Within r²SCAN+rVV10, rhombohedral ZnPbO3 [No. 155] is found to have an enthalpy of formation of -1.3 eV atom⁻¹. monoclinic BiAsTe3 [No. 8] was studied in HSE06+D3(BJ), where its enthalpy of formation equals -0.1 eV atom⁻¹. Within DFT (PBEsol), trigonal TaTiN [No. 164] is found to have an enthalpy of formation of -1.2 eV atom⁻¹. SrCu2Te2 [I4/mmm] was studied in HSE06 hybrid DFT, where its enthalpy of formation equals -0.8 eV atom⁻¹. Within MS1, rhombohedral MgSi2 [No. 166] is found to have an enthalpy of formation of 0.1 eV atom⁻¹. Au3GeS4 [I-42m] was studied in MACE-MPA-0 (machine-learned potential), where its enthalpy of formation equals 0.0 eV atom⁻¹. Within SG4, In2Mg [C2/m] is found to have an enthalpy of formation of -0.1 eV atom⁻¹. NaLiCdO2 [P3m1] was studied in r2SCAN meta-GGA, where its enthalpy of formation equals -1.5 eV atom⁻¹.